KSrNb2O6 (P4/mmm) was studied in DFT-PBEsol, where its density of states within about 0.2 eV of the Fermi level equals 0.174 states/eV per atom, its shear modulus (Hill average) equals 107.2 GPa, its Young's modulus (Hill average) equals 271.0 GPa, its elastic constant C11 equals 327.0 GPa, its elastic constant C12 equals 157.5 GPa and its elastic constant C13 equals 87.59 GPa.
Sc3GaO (No. 221) was studied in r2SCAN+rVV10, where its density of states within about 0.2 eV of the Fermi level equals 0.580 states/eV per atom.
Pd3In (No. 221) (under uniaxial strain of +2% in the [001] direction) was studied in optB88-vdW, where its density of states within about 0.2 eV of the Fermi level equals 0.841 states/eV per atom, its mean Fermi velocity equals 3.430 10⁵ m/s, its energy relative to the unstrained cell equals 0.868 meV/atom and its uniaxial stress, positive in tension equals 1.008 GPa.
Ti3Cu4Ge2 (No. 189) was studied in HSE12s, where its density of states within about 0.2 eV of the Fermi level equals 0.379 states/eV per atom.